Formula; Space group; Case; Functional; Density of states within about 0.2 eV of the Fermi level [states/eV per atom]
Rh₈Ge; I4/mmm; biaxially strained by -1.5% in the (110) plane; r2SCAN+rVV10; 1.382